Computed values

compound & case & method & remark & Fermi contact term of the ¹¹⁹Sn hyperfine interaction [MHz] & ¹¹⁹Sn dipolar hyperfine coupling T (A∥ = a_iso + 2T) [MHz] \\
\hline
cassiterite (SnO2) & Os_{Sn}, charge +1, spin 3/2, about D2h symmetry, nucleus: Sn with 6 O at 2.05 to 2.13 Å, 3.74 Å from the atom with the most spin, mean of 4 alike & DFT-HSE06 & the isotropic part lacks core polarization & -20.6 & -1.54 \\